DFT results

orthorhombic Y₂ZrO₅ (space group No. 63) was studied in r2SCAN meta-GGA (remark: doubtful), where its directionally averaged hole effective mass (harmonic mean) equals 1.344 m_0.